Computed values

P4$_{3}$2$_{1}$2 ZnP$_{2}$ (001)/Fd$\bar{3}$m Si (110), lattice match 2
functional: r2SCAN+rVV10
work of separation (WoS): 1.32 J m⁻²
shortest interatomic distance across the interface: 2.29 angstrom
interface dipole potential step ΔV: -0.834 eV

Fm$\bar{3}$m Xe (111)/Pbca HfO$_{2}$ (010) junction
functional: r2SCAN+rVV10 with HSE06 band edges
ΔE$_{v}$ (film relative to the substrate): 0.107 eV
ΔE$_{c}$ (film relative to the substrate): 1.07 eV

MgZn2S3 (Cmc21)
functional: r2SCAN+rVV10
density: 3.41 g/cm3
formation energy ΔE$_{cp}$ relative to the most competing phases: 28 meV atom⁻¹
atomisation energy per atom: 3.59 eV atom⁻¹

amorphous Sc$_{0.9}$Ti$_{0.1}$O$_{1.55}$/4H-SiC stack
functional: r2SCAN with hybrid band edges
remark: a learned potential made the glass; this method failed a lab check: barrier for electrons
ΔE$_{c}$ (insulator relative to the semiconductor): 0.515 eV

Pnma LaLuO3(100) on Pn-3m Cu2O(110), fit 2
functional: r2SCAN+rVV10 with HSE06 band edges
ΔE$_{v}$ (film relative to the substrate): -2.12 eV
ΔE$_{c}$ (film relative to the substrate): 2.48 eV

Pm$\bar{3}$m YPd$_{3}$ (100)/P4/mbm Nb$_{3}$B$_{2}$ (100)
functional: r2SCAN+rVV10
work of separation (WoS): 4.36 J m⁻²
shortest interatomic distance across the interface: 2.14 angstrom
work function of the film minus that of the substrate: 1.34 eV

Pnma MoO$_{3}$ (100)/P$\bar{3}$m1 Hf$_{2}$N$_{2}$S (0001) junction
functional: r2SCAN+rVV10 with HSE06 band edges
ΔE$_{v}$ (film relative to the substrate): -2.13 eV
ΔE$_{c}$ (film relative to the substrate): -0.679 eV

P2$_{1}$/c MoO$_{2}$ (10$\bar{1}$)/Fm$\bar{3}$m Li$_{2}$O (111), lattice match 2
functional: r2SCAN+rVV10
remark: this method failed a lab check: work of separation
work of separation (WoS): 0.529 J m⁻²